Computed values

Task: estimate the r²SCAN result for V8N (P42/mnm).
Answer: relative spread of the superconducting gap over the Fermi surface (r2SCAN, with any SOC correction) 24 %, clean-limit London penetration depth (r2SCAN, with any spin-orbit correction) 66 nm, ξ_clean (r²SCAN, incl. spin-orbit coupling correction, if any) 48 nm, electron–phonon coupling constant times mean square phonon energy (r2SCAN, including any spin–orbit correction) 483 meV² and Allen-Dynes logarithmic average frequency ωln (r2SCAN, any SOC correction included) 23.2 meV

Q: What does r²SCAN give for orthorhombic ScTi2N3 (Immm, no. 71)?
A: The relative spread of the superconducting gap over the Fermi surface (r2SCAN, with any SOC correction) is 54 %, the clean-limit London penetration depth (r2SCAN, with any spin-orbit correction) is 40 nm, the ξ_clean (r²SCAN, incl. spin-orbit coupling correction, if any) is 133 nm, the electron–phonon coupling constant times mean square phonon energy (r2SCAN, including any spin–orbit correction) is 1068 meV² and the Allen-Dynes logarithmic average frequency ωln (r2SCAN, any SOC correction included) is 36.2 meV.

Task: estimate the r²SCAN result for Li3La2Ni2 (Cmmm).
Answer: relative spread of the superconducting gap over the Fermi surface (r2SCAN, with any SOC correction) 92 %, clean-limit London penetration depth (r2SCAN, with any spin-orbit correction) 94 nm, ξ_clean (r²SCAN, incl. spin-orbit coupling correction, if any) 150 nm, electron–phonon coupling constant times mean square phonon energy (r2SCAN, including any spin–orbit correction) 107 meV², Allen-Dynes logarithmic average frequency ωln (r2SCAN, any SOC correction included) 8.5 meV and thermodynamic critical field Hc at 0 K 18 mT

Task: estimate the r²SCAN result for orthorhombic Mo3B4 (Immm, no. 71).
Answer: relative spread of the superconducting gap over the Fermi surface (r2SCAN, with any SOC correction) 49 %, clean-limit London penetration depth (r2SCAN, with any spin-orbit correction) 44 nm, ξ_clean (r²SCAN, incl. spin-orbit coupling correction, if any) 33 nm, electron–phonon coupling constant times mean square phonon energy (r2SCAN, including any spin–orbit correction) 1064 meV² and Allen-Dynes logarithmic average frequency ωln (r2SCAN, any SOC correction included) 25.5 meV